Simulation summary

TaSnS4 (P-6m2) / DFT-LDA / calculated energy gap: 0.0 eV